First-principles data

Q: What does r2SCAN + transition-state theory with a kT/h prefactor give for a regular Si-Si bond near the interface of SiO2 on Si(001) (model 2) (1.9 Å into the Si from interface 1, total charge +1, reaction: Si-H-Si → Si-Si + H on a nearby anion) (remark: one path at one site in one model; not checked against measurements)?
A: The log10 k_f (k_f in s⁻¹, ZPE-corrected) at 125 °C is -4.7 and the log10 k_f (k_f in s⁻¹, ZPE-corrected) at 400 °C is 2.8.

Task: estimate the HSE06 + transition-state theory with a kT/h prefactor result for an O vacancy near the a-Al2O3/ZnO(11-20) interface (0.5 Å into the ZnO from interface 1, total charge +2, reaction: H in the O vacancy + H on a nearby anion → the vacancy + H2) (remark: one path at one site in one model; the reactants have a lower arrangement; not checked against measurements).
Answer: log10 k_f (k_f in s⁻¹, ZPE-corrected) at 125 °C 2.0 and log10 k_f (k_f in s⁻¹, ZPE-corrected) at 400 °C 6.7

Q: What does r2SCAN+rVV10 + transition-state theory with a kT/h prefactor give for an O vacancy near the interface of SiO2 on strain-relaxed Si0.25Ge0.75(001) (0.1 Å into the Si0.25Ge0.75 from interface 1, total charge 0, reaction: Si-Si + HF → Si-F + H-Si) (remark: one path at one site in one model; an end point may not be fully relaxed; the path dips below its start; not checked against measurements)?
A: The log10 k_f (k_f in s⁻¹, ZPE-corrected) at 125 °C is -7.1 and the log10 k_f (k_f in s⁻¹, ZPE-corrected) at 400 °C is 1.3.

Task: estimate the r2SCAN + transition-state theory with a kT/h prefactor result for an N vacancy near the pseudomorphic Al0.25Ga0.75N/GaN(0001) interface (3.5 Å into the Al0.25Ga0.75N from interface 1, the Ga face, (0001), of GaN against Al0.25Ga0.75N, total charge +2, reaction: H in the N vacancy → the vacancy + H on a nearby anion) (remark: one path at one site in one model; not checked against measurements).
Answer: log10 k_f (k_f in s⁻¹, ZPE-corrected) at 125 °C -14.6, log10 k_f (k_f in s⁻¹, ZPE-corrected) at 400 °C -3.1, common logarithm of the zero-point-corrected back-reaction rate in s⁻¹ at 125 °C 5.7 and common logarithm of the zero-point-corrected back-reaction rate in s⁻¹ at 400 °C 8.9